First-principles data

bare C54-TiSi2(001), surface Si atom (bonded to 4 Ti and 3 Si, and to Sn of the adsorbate; level with the adsorbate-free surface's top heavy atom) beside intact adsorbed Sn(NMe2)4, coverage 0.64 per nm² by r2SCAN+rVV10 (remark: the thin slab distorts; the surface is metastable, as it has a lower form; partly dissociated, with a bond stretched by over 18%; at best metastable, as a reacted form is lower) -> smallest bonded Si–Ti distance 2.55 Å, largest bonded Si–Ti distance 2.94 Å, lower end of the Si–Si bond-length range 2.60 Å, length of the longest silicon–silicon bond 2.62 Å, Si–Sn bond length to the adsorbate 2.79 Å